First-principles data

## 4H-SiC, Mg_Si-Al_Si associate, 4H polytype, charge 0, spin 3/2, on the hexagonal site of Si and the quasi-cubic site of Si, about Cs symmetry, nucleus: C with 3 Si at 1.85 Å and 1 Al at 1.99 Å, 3.03 Å from the atom with the most spin
r2SCAN on HSE06 geometries results
remark: in a test radical the isotropic part was over 25% off the all-electron value
¹³C isotropic hyperfine parameter a_iso: 6.92 MHz
axial component b of the carbon-13 hyperfine tensor (A∥ = a + 2b): 2.67 MHz